PET-OMAD-S (machine-learned potential) predicts that B2 PdAl [#221] has a volume per atom of 14.1 Å³ per atom.
As measured, CsCl (Pm-3m) at ambient pressure has a band gap of 8.3 eV. HSE06@PBE predicts that B2 cesium chloride (under an applied pressure of 2 GPa) has a theoretical Eg (direct) of 6.507 eV.
r2SCAN gives ordered Sn0.75Ge0.25O2 [#121] ((001) biaxial strain, ε = +1.2%) a theoretical band gap of 1.48 eV.
PBE gives In3V3N8 [#6] ((001) biaxial strain, ε = +2.4%) a unit-cell parameter a of 8.336 Å, a lattice parameter b of 3.419 Å, a cell parameter along the c axis of 8.271 Å, a mass per unit volume of 4.745 g cm⁻³, an avg. NN distance rNN of 1.889 Å and a minimum distance from N to its nearest neighbors of 1.712 Å.